| Formula | Case | Theory | Remark | (+/0) charge transition level below the CBM [eV] | (+/0) charge transition level above the VBM [eV] |
|---|---|---|---|---|---|
| N_O in amorphous In-Ga-Zn-O (In:Ga:Zn = 2:1:1) | at the oxygen site with four indium nearest neighbours at 2.10, 2.17, 2.19 and 2.38 Å prior to defect formation | HISS | a learned potential made the glass; not checked against measurements, and a related check on crystals missed; a single hole may be bound too weakly; one site in one model; includes a lasting rearrangement of the glass | 1.47 | 1.91 |